Computed values

MgPdYGe2 (I-4m2) by MACE-MPA-0 (machine-learned potential) -> VRH shear modulus G 39.24 GPa, polycrystalline Young's modulus (Hill) 102.6 GPa, single-crystal elastic constant C11 137.6 GPa, single-crystal elastic constant C12 59.36 GPa, single-crystal elastic constant C13 64.45 GPa, single-crystal elastic constant C33 150.4 GPa
TiCaLi2O4 (I-42m) by BEEF-vdW -> VRH shear modulus G 35.25 GPa, polycrystalline Young's modulus (Hill) 90.93 GPa, single-crystal elastic constant C11 194.8 GPa, single-crystal elastic constant C12 51.51 GPa, single-crystal elastic constant C13 54.55 GPa
SrBa2SeO6 (Fm-3m) by r2SCAN meta-GGA -> VRH shear modulus G 59.80 GPa, polycrystalline Young's modulus (Hill) 153.4 GPa, single-crystal elastic constant C11 235.0 GPa, single-crystal elastic constant C12 58.62 GPa, single-crystal elastic constant C44 45.89 GPa
Au9Pd2Li (P-3m1) by PET-OMat-S (machine-learned potential) -> VRH shear modulus G 23.52 GPa, polycrystalline Young's modulus (Hill) 66.44 GPa, single-crystal elastic constant C11 168.4 GPa, single-crystal elastic constant C12 113.3 GPa, single-crystal elastic constant C13 102.5 GPa, single-crystal elastic constant C33 168.4 GPa
SnAu4Cu (C2/m) by PET-OMAD-S (machine-learned potential) -> VRH shear modulus G 21.15 GPa, polycrystalline Young's modulus (Hill) 60.07 GPa, polycrystalline Poisson's ratio ν (Hill average) 0.420, polycrystalline longitudinal sound velocity 3.124 km s⁻¹, S-wave velocity of the polycrystalline material 1.160 km s⁻¹, ΘD (elastic) 152.2 K
KGeBi (R3m) by SG4 -> VRH shear modulus G 15.23 GPa, polycrystalline Young's modulus (Hill) 37.97 GPa, single-crystal elastic constant C11 53.56 GPa, single-crystal elastic constant C12 16.79 GPa, single-crystal elastic constant C13 11.94 GPa, single-crystal elastic constant C33 39.92 GPa
Hg3SSeTe (Imm2) by DFT-LDA -> VRH shear modulus G 13.84 GPa, polycrystalline Young's modulus (Hill) 38.31 GPa, polycrystalline Poisson's ratio ν (Hill average) 0.385, polycrystalline longitudinal sound velocity 3.021 km s⁻¹, S-wave velocity of the polycrystalline material 1.309 km s⁻¹, ΘD (elastic) 143.6 K
Rh2MgCaN2 (Fmmm) by PET-MAD-S 1.6 (machine-learned potential) -> VRH shear modulus G 56.00 GPa, polycrystalline Young's modulus (Hill) 148.5 GPa, highest phonon frequency at q = 0 for the cell used in the calculation 864.5 cm⁻¹, ΔH_mix relative to CaRhN (P42/mmc) and MgRhN (P42/mmc) 3.276 meV per atom, polycrystalline Poisson's ratio ν (Hill average) 0.326, polycrystalline longitudinal sound velocity 6.135 km s⁻¹
RbCsSeF6 (P3m1) by DFT (PBEsol) -> VRH shear modulus G 9.40 GPa, polycrystalline Young's modulus (Hill) 24.43 GPa, polycrystalline Poisson's ratio ν (Hill average) 0.300, polycrystalline longitudinal sound velocity 2.787 km s⁻¹, S-wave velocity of the polycrystalline material 1.489 km s⁻¹
In2MgSeS2Te (P1) by SevenNet-0 (machine-learned potential) -> VRH shear modulus G 12.10 GPa, polycrystalline Young's modulus (Hill) 31.34 GPa, polycrystalline Poisson's ratio ν (Hill average) 0.296, polycrystalline longitudinal sound velocity 3.132 km s⁻¹, S-wave velocity of the polycrystalline material 1.687 km s⁻¹, ΘD (elastic) 181.9 K
Ti2LaBaO6 (P4/mmm) by MACE-MPA-0 (machine-learned potential) -> VRH shear modulus G 89.32 GPa, polycrystalline Young's modulus (Hill) 229.4 GPa, single-crystal elastic constant C11 291.8 GPa, single-crystal elastic constant C12 122.7 GPa, single-crystal elastic constant C13 115.0 GPa, single-crystal elastic constant C33 304.5 GPa
ordered GaAs0.5Sb0.5 (P4/nmm) by DFT (PBEsol) -> VRH shear modulus G 24.94 GPa, polycrystalline Young's modulus (Hill) 64.69 GPa, single-crystal elastic constant C11 82.93 GPa, single-crystal elastic constant C12 45.51 GPa, single-crystal elastic constant C13 39.07 GPa, single-crystal elastic constant C33 68.22 GPa
AlAuNb (P63/mmc) by SevenNet-l3i5 (machine-learned potential) -> VRH shear modulus G 41.62 GPa, polycrystalline Young's modulus (Hill) 115.5 GPa, single-crystal elastic constant C11 236.4 GPa, single-crystal elastic constant C12 158.6 GPa, single-crystal elastic constant C13 142.6 GPa, single-crystal elastic constant C33 194.5 GPa
Au5Cr (P2/m) by MACE-MPA-0 (machine-learned potential) (remark: not the ground state) -> VRH shear modulus G 26.64 GPa, polycrystalline Young's modulus (Hill) 74.88 GPa, polycrystalline Poisson's ratio ν (Hill average) 0.406, polycrystalline longitudinal sound velocity 3.221 km s⁻¹, S-wave velocity of the polycrystalline material 1.284 km s⁻¹, ΘD (elastic) 166.0 K
Fe2NiSn (F-43m) by PET-OMat-S (machine-learned potential) -> VRH shear modulus G 50.73 GPa, polycrystalline Young's modulus (Hill) 135.6 GPa, single-crystal elastic constant C11 164.8 GPa, single-crystal elastic constant C12 124.4 GPa, single-crystal elastic constant C44 92.24 GPa, polycrystalline Poisson's ratio ν (Hill average) 0.336
RhSc6P2 (P-62m) by PET-OMat-S (machine-learned potential) -> VRH shear modulus G 35.57 GPa, polycrystalline Young's modulus (Hill) 93.75 GPa, single-crystal elastic constant C11 127.7 GPa, single-crystal elastic constant C12 74.03 GPa, single-crystal elastic constant C13 67.99 GPa, single-crystal elastic constant C33 103.0 GPa
BaAuNaSe2 (P2/c) by MACE-MPA-0 (machine-learned potential) -> VRH shear modulus G 11.54 GPa, polycrystalline Young's modulus (Hill) 30.54 GPa, polycrystalline Poisson's ratio ν (Hill average) 0.323, polycrystalline longitudinal sound velocity 2.824 km s⁻¹, S-wave velocity of the polycrystalline material 1.444 km s⁻¹, ΘD (elastic) 153.4 K
NbTaSc2O8 (C2) by SevenNet-0 (machine-learned potential) -> VRH shear modulus G 52.15 GPa, polycrystalline Young's modulus (Hill) 138.3 GPa, highest phonon frequency at q = 0 for the cell used in the calculation 775.0 cm⁻¹, ΔH_mix relative to ScTaO4 (C2/c) and ScNbO4 (C2/c) 0.708 meV per atom, polycrystalline Poisson's ratio ν (Hill average) 0.326, polycrystalline longitudinal sound velocity 5.832 km s⁻¹
Al3PO7 (R3m) by PET-OMat-S (machine-learned potential) -> VRH shear modulus G 86.39 GPa, polycrystalline Young's modulus (Hill) 221.7 GPa, single-crystal elastic constant C11 282.8 GPa, single-crystal elastic constant C12 109.2 GPa, single-crystal elastic constant C13 109.5 GPa, single-crystal elastic constant C33 314.0 GPa
RbZnAlBr6 (P312) by DFT (PBEsol) -> VRH shear modulus G 7.51 GPa, polycrystalline Young's modulus (Hill) 19.68 GPa, single-crystal elastic constant C11 38.17 GPa, single-crystal elastic constant C12 16.19 GPa, single-crystal elastic constant C13 10.21 GPa
Cu2SiSeTe2 (Cmc21) by DFT (PBEsol) -> VRH shear modulus G 27.31 GPa, polycrystalline Young's modulus (Hill) 71.86 GPa, polycrystalline Poisson's ratio ν (Hill average) 0.316, polycrystalline longitudinal sound velocity 4.201 km s⁻¹, S-wave velocity of the polycrystalline material 2.180 km s⁻¹
PdLa3Ba (I4mm) by PET-OMat-S (machine-learned potential) -> VRH shear modulus G 10.36 GPa, polycrystalline Young's modulus (Hill) 27.22 GPa, single-crystal elastic constant C11 46.44 GPa, single-crystal elastic constant C12 19.89 GPa, single-crystal elastic constant C13 15.55 GPa, single-crystal elastic constant C33 30.68 GPa
GaAl3S3Se3 (R3) by DFT (PBEsol) -> VRH shear modulus G 43.14 GPa, polycrystalline Young's modulus (Hill) 111.2 GPa, single-crystal elastic constant C11 152.7 GPa, single-crystal elastic constant C12 64.65 GPa, single-crystal elastic constant C13 50.23 GPa
magnesium germanium phosphide (I-42d) by PET-OMAD-S (machine-learned potential) -> VRH shear modulus G 29.96 GPa, polycrystalline Young's modulus (Hill) 78.25 GPa, single-crystal elastic constant C11 101.4 GPa, single-crystal elastic constant C12 53.02 GPa, single-crystal elastic constant C13 54.43 GPa, single-crystal elastic constant C33 81.60 GPa